- trigonal SnPt<sub>3</sub>S<sub>4</sub>Se<sub>4</sub> in P-3m1, #164, Te dopant on a S site (Te<sub>S</sub>) (site 1 of 2), sublattice concentration 1/16: rVV10 theoretical highest occupied to lowest unoccupied eigenvalue gap 0.189 eV
- cubic CaAu<sub>2</sub>In in Fm-3m, #225, Ga dopant on an Au site (Ga<sub>Au</sub>), sublattice concentration 1/16: rMS-RPBEl D(E) averaged from about 0.4 eV below to about 0.4 eV above E<sub>F</sub> 0.364 states/eV per atom
- monoclinic AgPb<sub>2</sub>ClBr<sub>4</sub> in C2/m, #12: HSE12 theoretical band-gap energy 3.35 eV
- Co3Pd2Ni3 in R3m: N12 D(E) averaged from about 0.2 eV below to about 0.2 eV above E<sub>F</sub> 1.282 states/eV per atom, spin polarisation near the Fermi level -71.68 %, largest single-site spin moment (m<sub>max</sub>) 1.707 μ_B